Task: estimate the r2SCAN result for a GaLaBa₂Te₃Se₂(211) slab (Ima2, No. 46).
Answer: surface energy 0.4 J/m2

Q: What does r2SCAN+D4 give for Ge₅S₆ (C2/m, No. 12)?
A: The net moment is 0.0 μB/atom.

Task: estimate the r2SCAN result for AlGe₂Si₂As (P3m1, No. 156).
Answer: shear modulus 55 GPa and Young's modulus 135 GPa

Q: What does r2SCAN give for NiLuC₂ (Amm2, No. 38)?
A: The shear modulus is 109 GPa and the Young's modulus is 272 GPa.

Q: What does BSE on r2SCAN give for B₃F₁₃O₂ (C2, No. 5)?
A: The linear dichroism of the O K edge is 23.09 Mb and the depth of the O K edge's first peak under the conduction band by the Bethe-Salpeter equation is 8.8 eV.

Q: What does HSE06, on the structure from r2SCAN+U give for sodium iron(II) phosphate (NaFePO₄) (P2₁/c, No. 14)?
A: The electronic permittivity is 2.42.

Q: What does r2SCAN give for In₂CdSiP₄ (I4̄2m, No. 121)?
A: The bulk modulus is 75 GPa.

Q: What does the Boltzmann equation for a metal (on r2SCAN's electron-phonon coupling, with PBEsol's spin-orbit correction) give for Th₂YH₆ (P3̄m1, No. 164) (spin-orbit: if heavy)?
A: The phonon-limited resistivity at 300 K in r2SCAN, with any correction for spin-orbit coupling is 11.85 μΩ cm, the phonon-limited resistivity at 300 K along the best direction in r2SCAN, with any correction for spin-orbit coupling is 11.06 μΩ cm, the ratio of the highest to the lowest resistivity by direction in r2SCAN, with any correction for spin-orbit coupling is 1.25, the mean free path of electrons at 300 K in r2SCAN, with any correction for spin-orbit coupling is 21.3 nm, the Drude lifetime of the electrons at 300 K in r2SCAN, with any correction for spin-orbit coupling is 37.3 fs and the resistivity at 300 K of a square wire 8 nm wide in r2SCAN, with any correction for spin-orbit coupling is 40.5 μΩ cm.

Q: What does TASK give for NaSbO2 (C2/c)?
A: The computed band gap is 2.4 eV.

Q: What does r2SCAN give for a Pb₂CaSr₅O₈(100) slab (I4̄2m, No. 121)?
A: The surface energy is 0.5 J/m2.

Task: estimate the r2SCAN result for Pt₄BeS₅ (I4̄m2, No. 119).
Answer: Debye mean of the sound speeds 2.30 km/s, highest sound speed in any direction 5.48 km/s, lowest sound speed in any direction 1.46 km/s, acoustic impedance of a polycrystal 40.3 MRayl and least lattice thermal conductivity at 300 K by Cahill's model 0.66 W/(m K)

Q: What does PBEsol give for BeScB (P6₃/mmc, No. 194)?
A: The density is 3.17 g/cm³, the energy above competing phases is 140 meV/atom and the states at Fermi level is 0.40 per eV per atom.

Q: What does r2SCAN+rVV10 give for POBr (P2₁2₁2₁, No. 19)?
A: The computed band gap is 2.2 eV.

Q: What does r2SCAN give for the (110) surface of Mg3V2O8 (Cmce)?
A: The surface energy is 1.0 J/m2.

Task: estimate the HSE06 with spin-orbit coupling result for WSrON₂ (Cc, No. 9).
Answer: band gap with spin-orbit coupling in HSE06 1.57 eV, spin splitting at the valence edge in HSE06 0.000 meV, linear coefficient of the valence edge's spin splitting in HSE06 0.04 eV Å, share of Rashba's pattern in the valence edge's spins in HSE06 0.00 %, spin splitting at the conduction edge in HSE06 302 meV and valley splitting of the valence edge in HSE06 0.000 meV

Q: What does BSE on r2SCAN give for oxonium nitrate ((H₃O)NO₃) (R3, No. 146)?
A: The linear dichroism of the N K edge is 21.80 Mb and the depth of the N K edge's first peak under the conduction band by the Bethe-Salpeter equation is 7.0 eV.

Q: What does Boltzmann equation in PET-MAD, on a structure that the potential relaxed and DFT didn't give for Al2Si2O7 (C2/c) (temperature: 300)?
A: The mean lattice thermal conductivity at 300 K by the Boltzmann equation in a learned potential is 16.71 W/(m K), the lattice thermal conductivity in its best direction at 300 K by the Boltzmann equation in a learned potential is 17.45 W/(m K), the lattice thermal conductivity in its worst direction at 300 K by the Boltzmann equation in a learned potential is 15.89 W/(m K), the ratio of the best direction's lattice thermal conductivity to the worst's at 300 K by the Boltzmann equation in a learned potential is 1.10, the mean lattice thermal conductivity with one isotope of each element at 300 K by the Boltzmann equation in a learned potential is 16.76 W/(m K) and the mean width of the phonons, as a share of their frequency, at 300 K by the Boltzmann equation in a learned potential is 0.81 %.

Q: What does r2SCAN give for PbCuOTe (P4/nmm)?
A: The width of the clear window above the lowest plasmon is 0.00 eV, the width of the hyperbolic range of photon energy is 0.09 eV, the chroma C* is 14, the lightness L* is 40, the redness a* is 3 and the yellowness b* is -14.

Task: estimate the r2SCAN result for Ta2MoCN2 (P3m1).
Answer: volume 11 Å³/atom

Task: estimate the HSE06 result for lanthanum orthoborate (LaBO₃) (Pmma, No. 51).
Answer: computed band gap 6.2 eV

Q: What does r2SCAN+U give for W₂SrO₆ (P1, No. 1)?
A: The density is 7.73 g/cm³.

Task: estimate the r2SCAN+rVV10 result for InNbO2F2 (Pca21).
Answer: volume 15 Å³/atom

Task: estimate the r2SCAN with independent particles and HSE06's gap, where absorption reaches 1 per μm result for Mg2AsI6Br (C2/m).
Answer: photon energy at which absorption reaches 1 per μm 3.23 eV

Task: estimate the r2SCAN result for aluminium diboride (AlB₂) (Cmcm, No. 63).
Answer: volume 10 Å³/atom

Task: estimate the r2SCAN+rVV10 result for Hf5PtBi2 (I4/mcm).
Answer: energy of formation -0.5 eV/atom

Q: What does r2SCAN give for Re₂MoW₃C₆ (P6̄, No. 174)?
A: The shear modulus is 300 GPa and the Young's modulus is 723 GPa.

Task: estimate the r2SCAN result for CaCo2O4 (Pnma).
Answer: electronic permittivity by r2SCAN 7.51

Task: estimate the r2SCAN+rVV10 result for the (112̄1) surface plane of trifluoramine (NF₃) (P3̄, No. 147) (remark: perhaps lowered by a distortion).
Answer: surface energy 0.1 J/m2

Q: What does PBEsol give for Ti₄MgN₄ (I4/mmm, No. 139)?
A: The volume is 10 Å³/atom.

Q: What does r2SCAN give for LuCuAl4 (I4/mmm)?
A: The phonon-limited resistivity at 300 K along the best direction is 7.71 μΩ cm, the ratio of the highest to the lowest resistivity by direction is 1.70, the phonon-limited resistivity at 77 K by Ziman's formula in r2SCAN is 1.18 μΩ cm, the rise of the phonon-limited resistivity with temperature at 300 K in r2SCAN is 0.379 % per K, the Drude lifetime of the electrons at 300 K in r2SCAN is 17.6 fs and the plasma energy in r2SCAN is 5.57 eV.

Q: What does r2SCAN+rVV10 give for InAl4As5 (I-4m2)?
A: The shear modulus is 41 GPa and the Young's modulus is 103 GPa.

Q: What does r2SCAN give for Mn₄Zn₃CdS₈ (Cmm2, No. 35)?
A: The density is 3.86 g/cm³, the energy above competing phases is 11 meV/atom and the cohesive energy is 3.65 eV/atom.